Simulation summary

Q: What does HSE06 give for Be2CdS2Se in Imm2 (+1.6% uniaxial strain along [100], other dimensions held)?
A: The computed minimum direct band gap is 2.822 eV.

Q: What does PET-MAD-S 1.6 (machine-learned potential) give for Nb2Hf2CN3 in Pmmm?
A: The compression modulus is 238 GPa.

Q: What does HSE06+BSE give for CuNa2LiO2 in I4/mmm?
A: The binding energy of the lowest Q = 0 exciton is 1.335 eV and the lowest bright exciton energy is 3.016 eV.

Task: estimate the HSE06 result for Ta2MoNi in P4/mmm.
Answer: compression modulus 230 GPa